{"compound": "Ga0.06Si0.17Se0.77 glass", "method": "a learned potential", "mass per unit volume [g/cm3]": 3.653, "atomic number density ρ0 [atoms/nm³]": 31.54, "mean coordination number ⟨r⟩": 2.478}
{"compound": "Hf0.7Ta0.12Zr0.1La0.08O2.02 glass", "method": "r2SCAN+rVV10", "remark": "a learned potential made the glass", "density (d) [g/cm3]": 8.675, "elastic modulus (E) [GPa]": 133, "average coordination number of the cations": 6.51, "average nearest-neighbor bond length [Å]": 2.136, "energy of formation [eV/atom]": -3.65}
{"compound": "amorphous Ta50Ti37Nb13 oxide", "method": "r2SCAN+rVV10", "remark": "a learned potential made the glass", "density (d) [g/cm3]": 6.059, "elastic modulus (E) [GPa]": 103, "average coordination number of the cations": 5.68, "average nearest-neighbor bond length [Å]": 1.956, "energy of formation [eV/atom]": -3.09}
{"compound": "Ta0.56Y0.27Zr0.17O2.145 glass", "method": "r2SCAN+rVV10", "remark": "a learned potential made the glass", "density (d) [g/cm3]": 6.968, "elastic modulus (E) [GPa]": 104, "average coordination number of the cations": 6.19, "average nearest-neighbor bond length [Å]": 2.106, "energy of formation [eV/atom]": -3.36}
{"compound": "In0.4Sn0.26Mg0.24Ga0.1O1.51 glass", "method": "r2SCAN+rVV10", "remark": "a learned potential made the glass", "density (d) [g/cm3]": 5.988, "elastic modulus (E) [GPa]": 116, "average coordination number of the cations": 5.40, "average nearest-neighbor bond length [Å]": 2.084, "energy of formation [eV/atom]": -2.02}
{"compound": "amorphous Hf76Mg13Al6Si5 oxide", "method": "r2SCAN+rVV10", "remark": "a learned potential made the glass", "density (d) [g/cm3]": 8.245, "elastic modulus (E) [GPa]": 140, "average coordination number of the cations": 5.94, "average nearest-neighbor bond length [Å]": 2.065, "energy of formation [eV/atom]": -3.58}
{"compound": "amorphous Ge19Te44Se37", "method": "r2SCAN+rVV10", "remark": "a learned potential made the glass", "density (d) [g/cm3]": 4.876, "elastic modulus (E) [GPa]": 16.4, "mean coordination": 2.44, "average nearest-neighbor bond length [Å]": 2.547, "energy of formation [eV/atom]": -0.0449}
{"compound": "Zr0.83Al0.11La0.06O1.915 glass", "method": "r2SCAN+rVV10", "remark": "a learned potential made the glass", "density (d) [g/cm3]": 5.389, "elastic modulus (E) [GPa]": 132, "average coordination number of the cations": 6.42, "average nearest-neighbor bond length [Å]": 2.136, "energy of formation [eV/atom]": -3.63}
{"compound": "amorphous As21Ga19S60", "method": "r2SCAN+rVV10", "remark": "a learned potential made the glass", "density (d) [g/cm3]": 3.193, "elastic modulus (E) [GPa]": 23.1, "mean coordination": 2.75, "average nearest-neighbor bond length [Å]": 2.287, "energy of formation [eV/atom]": -0.337}
{"compound": "Ge0.26As0.36Te0.38 glass", "method": "r2SCAN+rVV10", "remark": "a learned potential made the glass", "density (d) [g/cm3]": 5.191, "elastic modulus (E) [GPa]": 26.4, "mean coordination": 2.89, "average nearest-neighbor bond length [Å]": 2.574, "energy of formation [eV/atom]": 0.0767}
{"compound": "HfAlSiOxNy glass (Hf:Al:Si = 54:28:18, O:N = 86:14)", "method": "r2SCAN+rVV10", "remark": "a learned potential made the glass", "density (d) [g/cm3]": 6.876, "elastic modulus (E) [GPa]": 140, "average coordination number of the cations": 5.31, "average nearest-neighbor bond length [Å]": 1.978, "energy of formation [eV/atom]": -3.14}
{"compound": "amorphous Co40B26Fe20Si14", "method": "DFT (r2SCAN)", "remark": "a learned potential made the glass", "density (d) [g/cm3]": 7.153, "mean coordination": 11.6, "average nearest-neighbor bond length [Å]": 2.382, "energy of formation [eV/atom]": -0.0884}